Computed values

Task: estimate the HSE06 result for GaAlGe2Si4Te2 (space group R-3m).
Answer: complexity factor of the electrons in HSE06 10.7, electron mass in HSE06, in the lightest direction 0.25 mₑ, electron mass in HSE06, in the heaviest direction 38.41 mₑ, least vertical distance from the electrons' band to the next, near its edge, in HSE06 0.07 eV, assured complexity factor of the electrons in HSE06 10.7 and assured density-of-states mass of the electrons in HSE06 1.82 mₑ